Simulation summary

m-zirconia, O-O pair (Oᵢ–Oᵢ), charge +1, spin 1/2, about C1 symmetry, nucleus: O with 1 O at 1.36 Å and 3 Zr at 2.22 to 2.83 Å, part of the defect and with the most spin | PBEsol on HSE06 geometries (remark: the sign means little, as η is near 1) | nuclear quadrupole coupling constant of ¹⁷O 12.0 MHz
a 5-layer stack of MoS2 in AbA BcB AbA CaC AcA stacking, sites lettered from the bottom, anions in capitals | HSE06 on r2SCAN+rVV10 geometries (remark: not checked against measurements) | theoretical band gap 1.48 eV
the aqueous reaction HF + Si(OH)3(OSiH3) → SiH3(OH) + SiF(OH)3, undissociated molecules at 1 mol/L in pure water, no explicit solvent | DLPNO-CCSD(T)/CBS//B3LYP-D4 plus ωB97M-V/SMD solvation (remark: checked against only a few measurements; the continuum hydrates HF too weakly) | Gibbs free energy of reaction at 25 °C -28.0 kJ/mol
aqueous conversion of [Fe(C2H8N2)(H2O)4]²⁺ (octahedral, quintet, ligand bound by 2 amine N) to [Fe(C2H8N2)(H2O)5]²⁺ (octahedral, quintet, ligand bound by 1 amine N), balanced by liquid water; ligand, in any protonation state: ethylenediamine | PBE0-D3(BJ)/SMD//B3LYP-D4 with no outer waters (remark: not checked against measurements) | standard-state Gibbs free energy change (25 °C) 33.3 kJ/mol
Al(CH₃)₂_ads + RhF₆_ads → Al(CH₃)₂F_ads + RhF₅_ads over Rh(111) | harmonic transition-state theory on optB88-vdW//rev-vdW-DF2 (remark: the same calculation in rev-vdW-DF2 missed its lab check on barriers; the saddle is only one stage's, and another may be higher; a lower minimum lies just before the saddle; DFT didn't follow the whole path) | log10 k_fwd (s⁻¹ per site, unit coverages) at 200 °C 13.0 | log10 k_fwd (s⁻¹ per site, unit coverages) at 300 °C 13.1 | log10 k_fwd (s⁻¹ per site, unit coverages) at 400 °C 13.1
gas-phase bond fission of RuI₂(CO)₃ yielding RuI(CO)₃ + I | B2GP-PLYP-D3(BJ)//ωB97X-D3(BJ) (remark: not checked against measurements) | BDE at 0 K 2.17 eV
Ti-substituted Pca2₁ HfO₂, 6.25% of cation sites, (001) film at -2% biaxial strain, one quasi-random Hf30Ti2O64 cell, single domain, axis 1 the long one and 3 along the polarization as counted from fluorite | DFT (LDA) (remark: not checked against measurements) | elastic stiffness coefficient c11 (Voigt notation) 491 GPa | elastic stiffness coefficient c22 (Voigt notation) 425 GPa | elastic stiffness coefficient c33 (Voigt notation) 437 GPa | elastic stiffness coefficient c23 (Voigt notation) 161 GPa | elastic stiffness coefficient c13 (Voigt notation) 157 GPa | elastic stiffness coefficient c12 (Voigt notation) 217 GPa
amorphous multicomponent oxide with In, Ga and Zn cations in a mole ratio of 3:1:2, In atom (bonded to 5 O and 1 H; to 6 O without the defect; 2.08 Å from the defect) at an O vacancy holding one H (charge -1; as H on metal; the missing O was bonded to 3 In and 1 Zn; nearest metals In at 1.7 Å, In at 2.1 Å, In at 2.5 Å, In at 2.7 Å and Zn at 3.7 Å) | HSE06 on r2SCAN geometries (remark: such values missed their lab check, which had only other elements; a learned potential made the glass; it may ionize in a larger cell; metals trap two of the electrons, and in HSE06 such forms are almost never as stable as charge +1) | C_Q(¹¹⁵In) -183 MHz
reaction Ru(acac)3* → Ru(acac)2* + acac* on Al-terminated RuAl(100), acac: acetylacetonate | rev-vdW-DF2 (remark: this method missed its lab check; the path may rise further; only an estimate, as no saddle converged) | forward activation barrier from the adsorbed reactant 0.54 eV | E_TS relative to the gas-phase reactant -2.95 eV
aqueous [WO(HO2)(H2O2)(O2)(OH)], roughly pentagonal bipyramidal, singlet, ligand bound by 3 O and 2 OH, protonated at O and coordinated O ×2; ligand, in any protonation state: peroxide | ωB97M-V/SMD//B3LYP-D4 with no outer waters | E(HOMO) -10.184 eV | E(LUMO) (may correspond to a diffuse state) 0.407 eV | ΔG_solv (implicit solvent) -126.7 kJ/mol | dipole moment 11.20 D
the reaction CH3NH2* → CH3* + NH2* on Ni-terminated δ-Ni2Si(100) (axes b < a < c) | harmonic transition-state theory on RPBE//rev-vdW-DF2 | log10(k_1/s⁻¹), forward step, T = 200 °C -7.4 | log10(k_1/s⁻¹), forward step, T = 300 °C -3.8 | log10(k_1/s⁻¹), forward step, T = 400 °C -1.3 | log10 of the site-normalized backward rate constant in s⁻¹ at unit coverages, 300 °C -2.9 | log10 γ at 300 °C, γ = reaction probability per gas-surface collision -13.4
a-Al₂O₃ slab with 7.2 surface OH per nm², reaction O-H* + SiMe2Cl2 → O-SiMe2Cl* + HCl (SiMe2Cl2 = dichlorodimethylsilane), 1.11 nm² cell | r2SCAN+rVV10 (remark: not checked against measurements; one patch of a glass that a learned potential made; the slab has a lower form) | energy of the separated products relative to the separated reactants -0.59 eV